Computed values

At the HSE06 level, Zn3CdMgO5 (No. 44) shows a calculated smallest direct gap of 2.227 eV. According to HSE06, tetragonal PbTiO3 (P4mm) has a calculated smallest direct gap of 3.962 eV. According to evGW0@PBEsol, TaCa2NO3 (No. 63) has a calculated smallest direct gap of 2.168 eV. At the mBJ level, Ga2Ag2SeSTe2 (No. 5) (+1% biaxial strain in the (001) plane, other dimensions held) shows a calculated smallest direct gap of 1.448 eV.